First-principles data

| Compound | Symmetry | observed | Theory | Formation energy [eV per atom] |
|---|---|---|---|---|
| germanium ditelluride | P2₁/c | - | rev-vdW-DF2 | 0.0 |
| stannite CuZn2GaSe4 | I-42m | - | hybrid DFT (HSE06) | -0.8 |
| magnesium metasilicate | P-1 | MgSiO3 (enstatite, Pbca): formation enthalpy = -1545.6 kJ/mol (298.15 K) | DFT (r2SCAN) | -3.0 |
| Ag₂AuIn | I4/mmm | - | DFT (r2SCAN) | -0.1 |
| BaPb₃O₄ | P-62c | - | hybrid DFT (HSE06) | -1.5 |
| MgFeVMo₃O₁₄ | P1 | - | r2SCAN+U | -2.1 |
| LaNi₄Zn₈ | I4/mmm | - | DFT (r2SCAN) | -0.3 |
| CaMnSb₂ | P4/nmm | - | DFT (r2SCAN) | -0.7 |